Within DD-RSH-CAM, ordered Sr0.5Ca0.5F2 (space group P4/mmm) (biaxial ε∥ = -2%, (001) plane) is found to have a calculated band gap of 13.2 eV.
In experiments on unstrained CoTa2 (C16, I4/mcm), the band gap is 0 eV (a metal, no gap). Within mTASK, CoTa2 (space group I4/mcm) (+1.5% uniaxial strain parallel to [110]) is found to have a calculated band gap of 0.0 eV.
Experimentally, CdSiAs2 (chalcopyrite, I-42d) has a band gap of 1.52 eV (300 K, direct, undoped). CdSiAs2 (space group Pmn2_1) was studied in PBEsol, where its calculated band gap equals 0.0 eV.
Within r²SCAN, Ag3Co4 (space group R-3m) (uniaxially strained by +1.5% along [11-20], zero transverse strain) is found to have a calculated band gap of 0.0 eV.
H6InGaN2F6 (space group Cm) (biaxial ε∥ = +1%, (001) plane) was studied in HSE06@PBE, where its calculated band gap equals 6.8 eV.
Sc2IrAgAl4 (space group Amm2) (-1% biaxial strain in the (010) plane) was studied in PBEsol, where its calculated band gap equals 0.0 eV.
Within B3LYP, ordered BCl1.5I1.5 (space group P-6) (pressure: 0.5 GPa) is found to have a calculated band gap of 4.0 eV.
Within vdW-DF3-opt1, CdSc2HfO6 (space group P-6m2) is found to have a calculated band gap of 0.0 eV.